At the r²SCAN level, a 2D sheet of MoTe₂ (+4.8% uniaxial strain along the shortest lattice vector) shows an E(ε) − E(0) of 18.34 meV per atom and a 2D uniaxial stress σ (positive in tension) of 3.133 N/m.

According to GFN1-xTB (tight binding), a 2D sheet of MoS₂ (+0.8% in-plane biaxial strain) has an E(ε) − E(0) of 1.341 meV per atom and an average in-plane stress σ2D (+ tensile, − compressive) of 0.849 N/m.